DFT results

At the DFT-PBEsol level, TiRuNiAl [P4mm, tetragonal] shows an electronic DOS in a window of about ±0.2 eV centered on the Fermi energy of 0.374 states/eV per atom, a mean magnitude of the group velocity on the Fermi surface of 3.676 10⁵ m/s, a Hill-averaged shear modulus G_H of 96.94 GPa, a Young's modulus (Voigt–Reuss–Hill average) of 250.2 GPa, a C11 of 319.9 GPa and a C12 of 153.9 GPa.

According to DFT-r2SCAN, a corundum-type titanium sesquioxide(0001) slab (4.7 Å film) has an electronic DOS in a window of about ±0.2 eV centered on the Fermi energy of 0.667 states/eV per atom.

At the PBE+D3(BJ) level, a two-dimensional crystal of ZnSiS3 [R3m, rhombohedral] (1 layer) shows an electronic DOS in a window of about ±0.2 eV centered on the Fermi energy of 0.244 states/eV per atom.

At the revPBE level, the (110) surface of B2 RuAl [Pm-3m] (12.6 Å film) shows an electronic DOS in a window of about ±0.2 eV centered on the Fermi energy of 0.935 states/eV per atom.

According to DFT-r2SCAN, a CoNiGeSi(010) slab [Pmc21, orthorhombic] (11.6 Å film) has an electronic DOS in a window of about ±0.2 eV centered on the Fermi energy of 0.321 states/eV per atom.

According to DFT-PBEsol, a delafossite PtCoO2(11-20) slab (5.6 Å film) has an electronic DOS in a window of about ±0.2 eV centered on the Fermi energy of 0.649 states/eV per atom.

At the r²SCAN+SOC level, a Sn3Bi2(0001) slab [P-3m1, trigonal] (21.0 Å film) (remark: doubtful: the k-mesh, or the interpolation on it, may be too coarse) shows an electronic DOS in a window of about ±0.2 eV centered on the Fermi energy of 0.541 states/eV per atom.

At the DFT-PBEsol level, the (110) surface of Fe2CoNiB2 [Fmm2] (7.1 Å film) shows an electronic DOS in a window of about ±0.2 eV centered on the Fermi energy of 0.825 states/eV per atom, a spin polarisation near the Fermi level of -40.82 % and a maximum local spin moment of 2.535 Bohr magnetons.

At the DFT-PBEsol level, a dinickel germanide(010) slab [Pnma, orthorhombic] (5.7 Å film) shows an electronic DOS in a window of about ±0.2 eV centered on the Fermi energy of 0.657 states/eV per atom.

According to DFT-PBEsol, a CoCu2(100) slab [I4/mmm, tetragonal] (3.7 Å film) has an electronic DOS in a window of about ±0.2 eV centered on the Fermi energy of 0.653 states/eV per atom, a spin polarisation near the Fermi level of -49.00 % and a maximum local spin moment of 1.822 Bohr magnetons.

At the DFT-r2SCAN level, a bcc potassium metal(111) slab (21.2 Å film) (remark: doubtful: the k-mesh, or the interpolation on it, may be too coarse) shows an electronic DOS in a window of about ±0.2 eV centered on the Fermi energy of 0.828 states/eV per atom.

At the DFT (LDA) level, a two-dimensional crystal of orthorhombic tungsten telluride (2 layers) shows an electronic DOS in a window of about ±0.2 eV centered on the Fermi energy of 0.188 states/eV per atom.

At the DFT-PBE level, CuBiOTe [P4/nmm, tetragonal] (remark: doubtful) shows an electronic DOS in a window of about ±0.2 eV centered on the Fermi energy of 0.090 states/eV per atom.

According to DFT (LDA), a CoNiAl2(110) slab [P4/mmm, tetragonal] (7.9 Å film) has an electronic DOS in a window of about ±0.2 eV centered on the Fermi energy of 0.585 states/eV per atom.

According to DFT-PBEsol, RuIrNiSi6 [Imm2, orthorhombic] has an electronic DOS in a window of about ±0.2 eV centered on the Fermi energy of 0.360 states/eV per atom.

According to DFT-PBEsol, a CaMnZn2(100) slab [P4/nmm, tetragonal] (4.0 Å film) has an electronic DOS in a window of about ±0.2 eV centered on the Fermi energy of 0.835 states/eV per atom, a spin polarisation near the Fermi level of -50.26 % and a maximum local spin moment of 3.226 Bohr magnetons.